Calculated properties

Task: estimate the r²SCAN result for a neutral missing Ge atom (VGe) (site 1 of 2) in rhombohedral ordered Si<sub>0.5</sub>Ge<sub>0.25</sub>Sn<sub>0.25</sub> (space group R3m) (32-atom simulation cell).
Answer: mean radial displacement of the defect's first coordination shell (positive outward) -0.635 Å and largest host-atom relaxation distance 2.293 Å